A (100)-oriented surface of vanadium molybdenum boride (V2MoB4) (space group Immm, No. 71) (6.0 Å thin film) was studied in r2SCAN, where its WF equals 4.65 eV.
Within PBEsol+SOC, a (10-10)-oriented surface of lithium cerium antimonide (Li3CeSb2) (space group P-3m1, No. 164) (15.7 Å thin film) is found to have a WF of 3.53 eV.
Within HSE06, a (110)-oriented surface of ZrPd2Ag intermetallic (space group P4/mmm, No. 123) (7.3 Å thin film) (remark: doubtful) is found to have a WF of 4.28 eV.
Within HSE06, a (11-20)-oriented surface of barium strontium rhodium germanide (BaSrRhGe) (space group R3m, No. 160) (4.3 Å thin film) is found to have a WF of 2.52 eV.
Within HISS, the (100) surface of V8Mo (space group I4/mmm) (17.9 Å film) is found to have a WF of 3.50 eV.
A (110)-oriented surface of ruthenium iridium silicide (Ru2IrSi3) (space group P4/mmm, No. 123) (10.4 Å thin film) was studied in TM, where its WF equals 4.86 eV.
Within HSE12, a (101)-oriented surface of Ta4FeZn intermetallic (space group P4/mcc, No. 124) (5.8 Å thin film) is found to have a WF of 4.39 eV.
Within r2SCAN, a (100)-oriented film of Fe7Ni3 intermetallic (thickness ≈ 13 Å, indexed as {110} in the underlying cubic cell, Co substituted for the outermost Fe) is found to have a WF of 4.32 eV.
Within r²SCAN+D3(BJ)-ATM, a vanadium atom occupying a Ta lattice site in a sheet of tantalum telluride (TaTe2) (on 1 of 12 sublattice sites) is found to have a WF of 5.03 eV.
Within optB88-vdW, a (010)-oriented surface of Sr6GeN2 (space group C2/m, No. 12) (7.9 Å thin film) is found to have a WF of 2.36 eV.
Within r2SCAN, a (110)-oriented surface of HfZn8 intermetallic (space group I4/mmm, No. 139) (11.7 Å thin film) is found to have a WF of 4.34 eV.
Within HSE06, the (001) surface of AuAsTe (space group P-1) (12.1 Å film) is found to have a WF of 4.76 eV.
Within r2SCAN, the (10-11) surface of Pt2Sn3 (space group R-3c) (11.1 Å film) is found to have a WF of 4.42 eV.
The (101) surface of AuAl (space group P4/nmm) (8.8 Å film) was studied in r2SCAN, where its WF equals 4.34 eV.
A (11-20)-oriented surface of yttrium carbide (Y3C2) (space group R-3m, No. 166) (3.6 Å thin film) was studied in AM05, where its WF equals 1.25 eV.
A (100)-oriented surface of SrRh2SiAs (space group I4mm, No. 107) (4.1 Å thin film) was studied in HSE06, where its WF equals 3.94 eV.
Within HSE06, a (010)-oriented surface of molybdenum arsenide (MoAs2) (space group C2/m, No. 12) (8.2 Å thin film) is found to have a WF of 4.65 eV.
The (110) surface of Ba4Mg3Ag (space group P4/mmm) (8.9 Å film) was studied in HSE06, where its WF equals 2.49 eV.
Within PBEsol, a (001)-oriented surface of Nb6Mo5Rh intermetallic (space group Immm, No. 71) (13.5 Å thin film) is found to have a WF of 4.64 eV.
Within HISS+SOC, a (10-10) film of Pt3GeBi5 (about 11 Å thick (on the ordered crystal's own axes)) (remark: doubtful: this k-mesh is coarse for a metal) is found to have a WF of 4.35 eV.
A (100)-oriented surface of WPtAu intermetallic (space group P4/nmm, No. 129) (5.5 Å thin film) was studied in PBEsol, where its WF equals 5.08 eV.
Within PBEsol, a (001)-oriented surface of hafnium titanium nitride (HfTiN) (space group C2/m, No. 12) (9.7 Å thin film) is found to have a WF of 3.82 eV.
Within MGGAC, the (10-10) surface of Pt3B2 (space group R-3c) (6.8 Å film) is found to have a WF of 5.19 eV.
Within HSE06, the (110) surface of Sr2MgAg (space group P4/mmm) (11.1 Å film) is found to have a WF of 2.61 eV.
A (110)-oriented surface of ScIrGa2 intermetallic (space group Cmcm, No. 63) (11.5 Å thin film) was studied in r²SCAN+rVV10, where its WF equals 3.60 eV.
Within optB88-vdW, a two-dimensional crystal of hafnium tantalum selenide (Hf3Ta2Se10) (space group C2/m, No. 12) (2 ML) is found to have a WF of 5.40 eV.
A (11-20)-oriented surface of Ba2AuCu intermetallic (space group R3m, No. 160) (11.4 Å thin film) was studied in r²SCAN+D4, where its WF equals 2.51 eV.
Within PBEsol, a (110)-oriented surface of CsCl-type TmCd (space group Pm-3m, No. 221) (5.2 Å thin film) is found to have a WF of 3.31 eV.
A (11-20)-oriented surface of LaYGa2Al2 intermetallic (space group P-3m1, No. 164) (6.4 Å thin film) was studied in HSE06, where its WF equals 4.00 eV.
Within r²SCAN+D3(BJ), a two-dimensional crystal of nickel vanadium selenide (NiV2Se6) (space group C2/m, No. 12) (2 ML) is found to have a WF of 5.30 eV.
A (110)-oriented film of RuIr8 intermetallic (thickness ≈ 12 Å, indexed as {100} in the underlying cubic cell, Co substituted for the outermost Ir) was studied in HSE06 (remark: doubtful: the result may owe much to the strain of another method's geometry), where its WF equals 3.80 eV.
The (100) surface of MnGaAl2 (space group I4/mmm) (3.7 Å film) was studied in SOGGA, where its WF equals 4.00 eV.